Computed values

With transition-state theory on rev-vdW-DF2//r2SCAN+rVV10, we obtain for the reaction [C4H9S]* + Mo(CO)6 → [C4H9S]Mo(CO)5* + CO at a full inhibitor layer of butanethiol (bound by BuSH → C4H9S* + ½ H2; 5.9 per nm²) on clean (110) facet of Mo (1.54 nm² periodic slab, gas held at 10 Pa) (remark: not checked against measurements; a structure isn't fully relaxed; from a constrained structure, not a true saddle; the final products' energy is unknown; with estimated vibrations) a log10 of the net turnover frequency in s⁻¹ at 150 °C, neglecting competing reactions of -60.9, a log10 of the net turnover frequency in s⁻¹ at 250 °C, neglecting competing reactions of -49.7 and a log10 of the net turnover frequency in s⁻¹ at 350 °C, neglecting competing reactions of -42.0.
Calculations on the reaction RuO4 → RuO3* + O* at a full inhibitor layer of CF3COOH (bound by CF3COOH → C2O2F3* + ½ H2; 6.3 per nm²) on clean (0001) facet of Ru (1.57 nm² periodic slab, gas held at 10 Pa) with transition-state theory on r2SCAN+rVV10 (remark: not checked against measurements; from a constrained structure, not a true saddle; the inhibitors move aside, over an unknown barrier; the rate leaves out the wait in a deeper state, so may be far too fast; the top may be a constrained point on the way into the layer; with estimated vibrations) yield a log10 of the net turnover frequency in s⁻¹ at 150 °C, neglecting competing reactions of -27.9, a log10 of the net turnover frequency in s⁻¹ at 250 °C, neglecting competing reactions of -22.5 and a log10 of the net turnover frequency in s⁻¹ at 350 °C, neglecting competing reactions of -18.7.
With transition-state theory on ωB97M-V//r2SCAN+rVV10, we obtain for the reaction toluidine → C7H8N* + H* (by N-H scission, opening one of the surface's Si-O bonds; toluidine = p-toluidine) on methyl-functionalized amorphous SiO<sub>2</sub> (model of SiOCH) with 2.8 Si-CH<sub>3</sub>/nm² and 1.4 OH/nm² (1.45 nm² periodic slab, gas held at 10 Pa) (remark: r2SCAN+rVV10 missed its lab check on sticking probabilities; one patch of a glass that a learned potential made; the product can fall back, so it assumes a further step that takes 1 s; the slab may have a lower form; with estimated vibrations) a log10 of the net turnover frequency in s⁻¹ at 150 °C, neglecting competing reactions of -19.4, a log10 of the net turnover frequency in s⁻¹ at 250 °C, neglecting competing reactions of -18.6, a log10 of the net turnover frequency in s⁻¹ at 350 °C, neglecting competing reactions of -18.0 and a log10 of the net turnover frequency in s⁻¹ at 450 °C, neglecting competing reactions of -17.6.
Calculations on the reaction SiMe3(NMe2) → SiMe3* + NMe2* (SiMe3(NMe2) = (dimethylamino)trimethylsilane) on clean amorphous Al<sub>2</sub>O<sub>3</sub> (1.11 nm² periodic slab, gas held at 10 Pa) with transition-state theory on r2SCAN+rVV10 (remark: this method missed its lab check on sticking probabilities; one patch of a glass that a learned potential made; the product can fall back, so it assumes a further step that takes 1 s) yield a log10 of the net turnover frequency in s⁻¹ at 150 °C, neglecting competing reactions of 4.0, a log10 of the net turnover frequency in s⁻¹ at 250 °C, neglecting competing reactions of 3.5, a log10 of the net turnover frequency in s⁻¹ at 350 °C, neglecting competing reactions of 2.7 and a log10 of the net turnover frequency in s⁻¹ at 450 °C, neglecting competing reactions of 0.6.
Calculations on the reaction Mo(NtBu)2(NMe2)2 → Mo(NtBu)2(NMe2)* + NMe2* (Mo(NtBu)2(NMe2)2 = bis(tert-butylimido)bis(dimethylamido)molybdenum) at a full inhibitor layer of trimethoxy(propyl)silane (bound by Si(nPr)(OMe)3 → SiC5H13O2* + CH3O*; 1.7 per nm²), less one molecule per cell, on clean TiN(100) (1.78 nm² periodic slab, gas held at 10 Pa) with transition-state theory on optB88-vdW//r2SCAN+rVV10 (remark: not checked against measurements; from a constrained structure, not a true saddle; with estimated vibrations) yield a log10 of the net turnover frequency in s⁻¹ at 150 °C, neglecting competing reactions of -14.4, a log10 of the net turnover frequency in s⁻¹ at 250 °C, neglecting competing reactions of -13.1 and a log10 of the net turnover frequency in s⁻¹ at 350 °C, neglecting competing reactions of -12.1.
With transition-state theory on optB88-vdW//r2SCAN+rVV10, we obtain for the reaction N-H* + EtI → N-C2H5* + HI (EtI = iodoethane) on a-Si<sub>3</sub>N<sub>4</sub> slab terminated by NH<sub>2</sub> (4.3 nm⁻²) and NH (4.3 nm⁻²) (1.16 nm² periodic slab, gas held at 10 Pa) (remark: r2SCAN+rVV10 missed its lab check on sticking probabilities; its edge-sharing tetrahedra may be unusually reactive; one patch of a glass that a learned potential made; the adsorbed product is no minimum; the slab has a lower form) a log10 of the net turnover frequency in s⁻¹ at 150 °C, neglecting competing reactions of -6.8, a log10 of the net turnover frequency in s⁻¹ at 250 °C, neglecting competing reactions of -5.5, a log10 of the net turnover frequency in s⁻¹ at 350 °C, neglecting competing reactions of -4.5 and a log10 of the net turnover frequency in s⁻¹ at 450 °C, neglecting competing reactions of -3.8.
Calculations on the reaction [C2H3O2]* + Ru(EtCp)2 → EtCp* + [C2H3O2]Ru(EtCp)* (Ru(EtCp)2 = bis(ethylcyclopentadienyl)ruthenium) at a full inhibitor layer of acetic acid (bound by AcOH + OH* → C2H3O2* + H2O; 6.7 per nm²), less one molecule per cell, on a-HfO<sub>2</sub> slab with 6.7 surface OH per nm² (1.19 nm² periodic slab, gas held at 10 Pa) with transition-state theory on optB88-vdW//r2SCAN+rVV10 (remark: not checked against measurements; from a constrained structure, not a true saddle; one patch of a glass that a learned potential made; the final products' energy is unknown; with estimated vibrations) yield a log10 of the net turnover frequency in s⁻¹ at 150 °C, neglecting competing reactions of -44.6, a log10 of the net turnover frequency in s⁻¹ at 250 °C, neglecting competing reactions of -36.4 and a log10 of the net turnover frequency in s⁻¹ at 350 °C, neglecting competing reactions of -30.9.
With transition-state theory on rev-vdW-DF2//r2SCAN+rVV10, we obtain for the reaction O-H* + Zr(NMe2)4 → O-Zr(NMe2)3* + HNMe2 (Zr(NMe2)4 = tetrakis(dimethylamido)zirconium) on hydroxylated m-ZrO<sub>2</sub>(-111) with 4.5 × 10¹⁴ bridging OH/cm² (1.33 nm² periodic slab, gas held at 10 Pa) (remark: this method missed its lab check on sticking probabilities; a lower path may exist; includes a rearrangement of the surface) a log10 of the net turnover frequency in s⁻¹ at 150 °C, neglecting competing reactions of 4.2, a log10 of the net turnover frequency in s⁻¹ at 250 °C, neglecting competing reactions of 4.1, a log10 of the net turnover frequency in s⁻¹ at 350 °C, neglecting competing reactions of 4.1 and a log10 of the net turnover frequency in s⁻¹ at 450 °C, neglecting competing reactions of 4.1.
Calculations on the reaction O-H* + HfCl4 → O-HfCl3* + HCl at a full inhibitor layer of trimethoxy(propyl)silane (bound by Si(nPr)(OMe)3 + H* → SiC5H13O2* + CH4O; 2.0 per nm²) on a-TiO<sub>2</sub> slab with 4.1 surface OH per nm² (1.46 nm² periodic slab, gas held at 10 Pa) with transition-state theory on HSE06-D3(BJ)//r2SCAN+rVV10 (remark: not checked against measurements; from a constrained structure, not a true saddle; one patch of a glass that a learned potential made; the rate leaves out the wait in a deeper state, so may be far too fast; the top may be a constrained point on the way into the layer; with estimated vibrations) yield a log10 of the net turnover frequency in s⁻¹ at 150 °C, neglecting competing reactions of 2.9, a log10 of the net turnover frequency in s⁻¹ at 250 °C, neglecting competing reactions of 3.8 and a log10 of the net turnover frequency in s⁻¹ at 350 °C, neglecting competing reactions of 3.2.
Calculations on the reaction Hf(OtBu)4 → Hf(OtBu)3* + OtBu* (Hf(OtBu)4 = tetrakis(tert-butoxo)hafnium) on a-Ta<sub>2</sub>O<sub>5</sub> slab with 4.7 surface OH per nm² (1.27 nm² periodic slab, gas held at 10 Pa) with transition-state theory on rev-vdW-DF2//r2SCAN+rVV10 (remark: this method missed its lab check on sticking probabilities; crowded by its periodic images; one patch of a glass that a learned potential made; the product can fall back, so it assumes a further step that takes 1 s; the slab has a lower form; with estimated vibrations) yield a log10 of the net turnover frequency in s⁻¹ at 150 °C, neglecting competing reactions of -5.7, a log10 of the net turnover frequency in s⁻¹ at 250 °C, neglecting competing reactions of -5.2, a log10 of the net turnover frequency in s⁻¹ at 350 °C, neglecting competing reactions of -7.3 and a log10 of the net turnover frequency in s⁻¹ at 450 °C, neglecting competing reactions of -9.1.
With transition-state theory on rev-vdW-DF2//r2SCAN+rVV10, we obtain for the reaction HfCp(NMe2)3 → C11H22HfN3* + H* (by C-H scission; HfCp(NMe2)3 = (cyclopentadienyl)tris(dimethylamido)hafnium) at a full inhibitor layer of methanesulfonic acid (bound by MeSO3H → CH3SO3* + ½ H2; 6.1 per nm²) on clean (110) facet of W (1.48 nm² periodic slab, gas held at 10 Pa) (remark: not checked against measurements; a product has no bond to the surface, and might desorb; an inhibitor lifts off the surface, over an unknown barrier; an unconfirmed saddle; assumes that the H is carried off; includes a rearrangement of the surface; the inhibitors move aside, over an unknown barrier; with estimated vibrations) a log10 of the net turnover frequency in s⁻¹ at 150 °C, neglecting competing reactions of -13.3, a log10 of the net turnover frequency in s⁻¹ at 250 °C, neglecting competing reactions of -12.1 and a log10 of the net turnover frequency in s⁻¹ at 350 °C, neglecting competing reactions of -11.3.
With transition-state theory on r2SCAN+rVV10, we obtain for the reaction Hf(NEtMe)4 → C12H31HfN4* + H* (by C-H scission; Hf(NEtMe)4 = tetrakis(ethylmethylamido)hafnium) at a full inhibitor layer of 3-hexyne (bound by hexyne → C6H9* + ½ H2; 2.7 per nm²), less one molecule per cell, on clean (111) facet of Cu (1.48 nm² periodic slab, gas held at 10 Pa) (remark: not checked against measurements; a product has no bond to the surface, and might desorb; assumes that the H is carried off; the inhibitors move aside, over an unknown barrier; with estimated vibrations) a log10 of the net turnover frequency in s⁻¹ at 150 °C, neglecting competing reactions of -5.0, a log10 of the net turnover frequency in s⁻¹ at 250 °C, neglecting competing reactions of -4.9 and a log10 of the net turnover frequency in s⁻¹ at 350 °C, neglecting competing reactions of -4.8.
With transition-state theory on HSE06-D3(BJ)//r2SCAN+rVV10, we obtain for the reaction Ru(EtCp)2 → C14H17Ru* + H* (by C-H scission, and then H2O leaves to the gas; Ru(EtCp)2 = bis(ethylcyclopentadienyl)ruthenium) at a full inhibitor layer of (dimethylamino)trimethylsilane (bound by SiMe3(NMe2) + H* → SiC3H9* + C2H7N; 2.8 per nm²) on Cu<sub>2</sub>O(100) with a bridging OH density of 5.6 nm⁻², as a model of the native oxide on Cu (1.43 nm² periodic slab, gas held at 10 Pa) (remark: not checked against measurements; a higher saddle may lie on the way; a surface atom is drawn up, over an unknown barrier; an unconfirmed saddle; with estimated vibrations) a log10 of the net turnover frequency in s⁻¹ at 150 °C, neglecting competing reactions of -34.8, a log10 of the net turnover frequency in s⁻¹ at 250 °C, neglecting competing reactions of -27.7 and a log10 of the net turnover frequency in s⁻¹ at 350 °C, neglecting competing reactions of -22.8.